Calculations on wurtzite ZnO (space group P63mc) (+1.5% uniaxial strain along [0001]) with PBEsol yield an average lateral strain of -0.497 %.

With PBE+D3(BJ), we obtain for MoS$_{3}$SeW (space group P3m1) (-1.2% strain applied along the [0001] axis) an average lateral strain of 0.055 %.

Calculations on SnSi4Ge5 (space group I-4m2) (+0.5% uniaxial strain along [110]) with PBEsol yield an average lateral strain of -0.140 %.

Calculations on Cd$_{6}$S$_{2}$Se$_{3}$Te (space group P31m) (+2.4% strain applied along the [0001] axis) with PBEsol yield an average lateral strain of -0.747 %.

With PBE, we obtain for θ-CuGa$_{2}$ (+1% strain applied along the [110] axis) an average lateral strain of -0.203 %.

With PBEsol, we obtain for Al$_{4}$As$_{4}$In$_{3}$P$_{3}$ (space group R3m) (+0.8% strain applied along the [0001] axis) an average lateral strain of -0.179 %.

Calculations on AlIn2GaAs4 (space group P-42m) (-0.8% uniaxial strain along [001]) with r2SCAN yield an average lateral strain of 0.273 %.

Calculations on Ag2V3S6Te (space group P-62m) (-2.4% uniaxial strain along [1-100]) with r2SCAN yield an average lateral strain of 0.485 %.

Calculations on CSiSn$_{2}$ (space group P3m1) (-1.2% strain applied along the [0001] axis) with PBE yield an average lateral strain of 0.286 %.

Calculations on trigonal F$_{6}$GeK$_{2}$ (-0.5% strain applied along the [0001] axis) with PBEsol yield an average lateral strain of 0.090 %.

Calculations on Cu$_{4}$Ge$_{2}$Hf$_{3}$ (space group P-62m) (+2.4% strain applied along the [11-20] axis) with r2SCAN yield an average lateral strain of -0.703 %.

With PBE+D3(BJ), we obtain for WMo2S6 (space group P3m1) (+1% uniaxial strain along [11-20]) an average lateral strain of -0.217 %.

With PBE, we obtain for GaIn$_{3}$N$_{6}$Sc$_{2}$ (space group P4mm) (+2.4% strain applied along the [001] axis) an average lateral strain of -0.642 %.

Calculations on CuNaSe (space group P4/nmm) (-2.4% strain applied along the [110] axis) with PBEsol (remark: doubtful) yield an average lateral strain of 0.771 %.

With PBEsol, we obtain for GaInPSb (space group R3m) (+0.8% uniaxial strain along [0001]) an average lateral strain of -0.162 %.

With PBEsol, we obtain for MgS$_{3}$TeZn$_{3}$ (space group P3m1) (+3% strain applied along the [11-20] axis) an average lateral strain of -0.926 %.